Q: What does DFT (PBEsol) give for Be4CdMgTe6 (P3m1)?
A: The theoretical minimum direct energy gap is 1.757 eV.

Q: What does hybrid DFT (HSE06) give for F6PTl (R-3m)?
A: The theoretical minimum direct energy gap is 7.570 eV.